Calculated properties

compound & symmetry & system & method & remark & result \\
\hline
trigonal Hf$_{4}$CN$_{3}$ & P-3m1 & (10-10) surface plane, 5.5 Å thick & r2SCAN & - & work function Φ 3.7 eV \\
monoclinic Sr$_{2}$Pd$_{6}$Sn & C2/m & - & SG4 & - & density of electronic states g(E) within roughly 0.4 eV on either side of the Fermi level 0.375 states/eV per atom \\
hexagonal Be$_{2}$Hf & P6/mmm & - & MS-PBEl & - & density of electronic states g(E) within roughly 0.4 eV on either side of the Fermi level 0.548 states/eV per atom \\
tetragonal FePt$_{9}$Ga$_{2}$ & P4/mmm & point defect Vac$_{Pt}$[0] (site 3 of 4), 48-atom supercell & r2SCAN & not the ground state & density of electronic states g(E) within roughly 0.4 eV on either side of the Fermi level 0.603 states/eV per atom; spin polarisation in the vicinity of the Fermi level 3.29 %; net spin magnetisation per cell 19.98 Bohr magnetons; maximum site-projected spin moment 3.635 Bohr magnetons \\
monoclinic ordered RbNaCdTe$_{0.5}$Se$_{1.5}$ & Pm & - & r2SCAN & - & bulk modulus B$_{0}$ 17 GPa \\
Ta3V7Ge6 & P-62m & - & HSE06 & - & density of electronic states g(E) within roughly 0.4 eV on either side of the Fermi level 0.419 states/eV per atom \\
trigonal Hf$_{3}$Co$_{2}$Zn$_{3}$ & P31m & point defect N$_{i}$[0], 24-atom host supercell, chemical potentials taken from the elemental phases & HSE06 & doubtful: it includes the strain energy of another functional's geometry & ΔE$_{f}$ -0.5 eV \\
cubic PtIn$_{2}$ & Fm-3m & point defect Cr$_{In}$, site fraction 1/16 & TM & doubtful: a missing or small moment may come from starting with too little spin, or none & density of electronic states g(E) within roughly 0.4 eV on either side of the Fermi level 0.564 states/eV per atom \\
HfNb4MoN6 & R3 & Bi substituting for Hf, 1 in 4 & r2SCAN+SOC & - & density of electronic states g(E) within roughly 0.4 eV on either side of the Fermi level 0.203 states/eV per atom \\
orthorhombic NdIrInAlGa$_{3}$ & Fmmm & - & PBEsol & not the ground state & E$_{form}$ -0.6 eV/atom \\
monoclinic Na$_{2}$CdSiSe$_{2}$S$_{2}$ & C2 & - & LDA & - & average volume per atom 21 A^3/atom \\
monoclinic GeSbTe$_{3}$ & Cm & - & N12 & - & density of electronic states g(E) within roughly 0.4 eV on either side of the Fermi level 0.545 states/eV per atom \\
rhombohedral ordered In$_{0.25}$Ga$_{0.75}$S & R3m & - & HSE06+D3(BJ) & - & theoretical largest energy gap near the Fermi level 2.158 eV; theoretical energy separation between the highest filled and lowest empty states 2.158 eV \\
cubic Y$_{6}$Lu$_{2}$O & Fm-3m & - & MS1 & - & average volume per atom 28 A^3/atom \\
tetragonal ordered Zr$_{4}$PtIn$_{1.5}$Ga$_{1.5}$ & I4/mmm & - & r2SCAN & doubtful: the cells may differ in a second way, such as a distortion that only some of them made, so their differences needn't come from the stated change & density of electronic states g(E) within roughly 0.4 eV on either side of the Fermi level 0.632 states/eV per atom; ΔH$_{mix}$ relative to Zr$_{4}$PtIn$_{3}$ (P4/mmm) and Zr$_{4}$PtGa$_{3}$ (P4/mmm) 25.22 meV/atom \\
Hg2Sb2O7 & Fd-3m & - & r2SCAN & - & a-axis length 10.40 Å \\
orthorhombic Mn$_{2}$CoB$_{2}$ & Cmmm & point defect Ni$_{Mn}$, 12.5% Ni substitution & WC & - & density of electronic states g(E) within roughly 0.4 eV on either side of the Fermi level 0.705 states/eV per atom; spin polarisation in the vicinity of the Fermi level -6.88 %; net spin magnetisation per cell 18.15 Bohr magnetons; maximum site-projected spin moment 2.089 Bohr magnetons \\
Sr4Ti3O10 & I4/mmm & Ga substituting for Ti (site 2 of 2), 16.7% Ga & HSE06 & - & theoretical energy separation between the highest filled and lowest empty states 0.000 eV; maximum site-projected spin moment 0.107 Bohr magnetons \\
ReMo2TaSe8 & #25 & - & LDA & - & density of electronic states g(E) within roughly 0.4 eV on either side of the Fermi level 0.435 states/eV per atom \\
triclinic Zr$_{7}$C$_{2}$N$_{5}$ & P-1 & point defect H$_{i}$[0], 28-atom supercell & LDA & - & density of electronic states g(E) within roughly 0.4 eV on either side of the Fermi level 0.289 states/eV per atom \\
hexagonal Y$_{6}$CoSb$_{2}$ & P-62m & - & r2SCAN & - & ρ$_{calc}$ 5.729 g/cc; ⟨d$_{NN}$⟩ 3.059 Å; a-axis length 8.253 Å; lattice constant c 4.108 Å; mean Sb–neighbor distance (9 nearest neighbors) 3.247 Å \\
Zr3Ti2N5 & I4/mmm & - & PBEsol+DMFT & - & max. long-lived d moment (PM state) 0.151 Bohr magnetons; largest equal-time local magnetic moment of any d shell 1.451 Bohr magnetons; ratio of the quasiparticle effective mass to the band mass 1.166 \\
tetragonal NbRuNiAl & I-4m2 & - & PBEsol & - & a-axis length 3.988 Å; lattice constant c 6.946 Å \\
Rb2K2RhO4 & C2/m & Cr substituting for Rh, 1 in 4 & r2SCAN0 & doubtful & theoretical largest energy gap near the Fermi level 2.273 eV \\
orthorhombic MgCoCuO$_{4}$ & Imma & point defect Vac$_{O}$[0] (4-fold site), 28-atom host supercell, chemical potentials taken from the elemental phases & r2SCAN+rVV10 & doubtful: it includes the strain energy of another functional's geometry & ΔE$_{f}$ 3.2 eV \\
triclinic Tl$_{2}$SiSe$_{3}$ & P-1 & point defect Vac$_{Se}$[0] (site 2 of 3), 36-atom supercell & r2SCAN & doubtful: a label or description may not fit the structure that was computed & mean outward NN displacement Δr around the defect -0.300 Å \\
tetragonal Ti$_{5}$Zn$_{2}$Al & I4/mmm & - & PET-MAD-S 1.6 (machine-learned potential) & - & bulk modulus B$_{0}$ 107 GPa \\
trigonal BaRuTeO$_{6}$ & P312 & - & HSE06 & - & a-axis length 5.251 Å; lattice constant c 5.764 Å; ρ$_{calc}$ 5.575 g/cc; ⟨d$_{NN}$⟩ 2.025 Å; mean Ba–neighbor distance (6 nearest neighbors) 2.708 Å \\
monoclinic Nb$_{10}$CuRh & C2/m & - & PBEsol & doubtful: the cell and its end members may not have kept one structure & ΔH$_{mix}$ relative to Nb$_{5}$Rh (Cmmm) and Nb$_{5}$Cu (Cmmm) 3.008 meV/atom \\
tetragonal BiSeO & I4/mmm & point defect N$_{O}$, site fraction 1/10 & HSE06 & doubtful & net spin magnetisation per cell 0.000 Bohr magnetons; maximum site-projected spin moment 0.000 Bohr magnetons \\
orthorhombic ordered Ge$_{0.5}$Sn$_{0.25}$Si$_{0.25}$O$_{2}$ & Imm2 & - & PBEsol & - & average high-frequency dielectric constant 4.247; isotropically averaged refractive index n(λ → ∞) 2.061 \\
Pb4SeTe3 & P-1 & In substituting for Pb (next to 1 Se and 5 Te), 1 in 16 & HSE06 & doubtful & theoretical largest energy gap near the Fermi level 0.354 eV \\